Calculated properties

## ScVTe10 in Amm2
LDA results
density of states within about 0.4 eV of the Fermi level: 0.386 states/eV per atom
spin polarisation near the Fermi level: 26.73 %
largest spin moment on one atom: 0.885 μB

## rhombohedral hafnium niobium titanium silicide HfNb₂TiSi₄ in R3m
vdW-DF-cx results
density of states within about 0.4 eV of the Fermi level: 0.556 states/eV per atom

## cubic V₃Co intermetallic in Pm3̄n, Ga_Co defect, 25% Ga-doped
LDA results
density of states within about 0.4 eV of the Fermi level: 1.131 states/eV per atom

## tetragonal gallium telluride Ga₃Te₄ in I4₁/amd, Ge_Ga defect (6-fold site), substitution level 1/12
PBE results
density of states within about 0.4 eV of the Fermi level: 0.320 states/eV per atom

## orthorhombic tungsten iridium oxide WIr₃O₈ in Cmmm, N_O defect (site 1 of 3), substitution level 1/16
vdW-DF-cx results
density of states within about 0.4 eV of the Fermi level: 0.394 states/eV per atom

## Heusler Pd₂LiGe, Al_Ge defect, 12.5% Al-doped
AM05 results
density of states within about 0.4 eV of the Fermi level: 0.451 states/eV per atom

## romarchite (SnO)
PBE+D3(BJ) results
density of states within about 0.4 eV of the Fermi level: 0.043 states/eV per atom

## tetragonal sodium iron zinc arsenide Na₂FeZnAs₂ in P4̄m2
PBEsol results
remark: not the ground state
density of states within about 0.4 eV of the Fermi level: 0.621 states/eV per atom
spin polarisation near the Fermi level: -62.09 %
largest spin moment on one atom: 2.607 μB